Calculated properties

| Crystal | Symmetry | Case | Functional | Result |
|---|---|---|---|---|
| MgCd3Zn2O6 | Pm | Cu substituting for Zn (site 1 of 2), 1 in 4 | r2SCAN meta-GGA | lattice constant a 5.792 Å; lattice constant b 3.423 Å; lattice constant c 8.418 Å; mean distance from the doped site to its 4 nearest neighbours 2.033 Å; change in volume per atom -0.086 % |
| Ti4C2SSe | P-6m2 | - | r2SCAN meta-GGA | lattice constant a 3.233 Å; lattice constant c 11.43 Å; density 5.240 g/cm³; mean distance to the nearest neighbour 2.265 Å; shortest distance between two atoms 2.162 Å |
| Ga3Fe13 | Amm2, #38 | Ga-site Zn (Zn(Ga)) (next to 12 Fe and 2 Ga), 1 in every 6 substituted | r2SCAN meta-GGA | lattice constant a 8.190 Å; lattice constant b 5.696 Å; lattice constant c 8.301 Å; mean distance from the doped site to its 14 nearest neighbours 2.685 Å; change in volume per atom -0.237 % |
| ZrCl | P-3m1 | - | r²SCAN+D3(BJ) | lattice constant a 3.332 Å; lattice constant c 9.172 Å; density 4.771 g/cm³; mean distance to the nearest neighbour 2.630 Å; mean spacing of the layers 9.172 Å |
| VTi3C3 | Cmcm, #63 | Ti-site Ta (Ta(Ti)) (site 2 of 2), 1 in every 12 substituted | r2SCAN meta-GGA | lattice constant a 8.275 Å; lattice constant b 8.669 Å; lattice constant c 4.373 Å; mean distance from the doped site to its 5 nearest neighbours 2.183 Å; change in volume per atom 0.590 % |
| BiSe2 | P-1, #2 | Bi-site Sn (Sn(Bi)), 1 in every 12 substituted | rVV10 | lattice constant a 4.222 Å; lattice constant b 5.838 Å; lattice constant c 7.911 Å; mean distance from the doped site to its 7 nearest neighbours 3.087 Å; change in volume per atom -0.503 % |
| Rb2AuBi | Cmcm | Sr substituting for Rb, 1 in 16 | r2SCAN meta-GGA | lattice constant a 11.19 Å; lattice constant b 7.929 Å; lattice constant c 7.201 Å; mean distance from the doped site to its 15 nearest neighbours 4.115 Å; change in volume per atom -0.238 % |
| Cd6S4SeTe | P3m1, #156 | - | r2SCAN meta-GGA | lattice constant a 4.271 Å; lattice constant c 20.91 Å |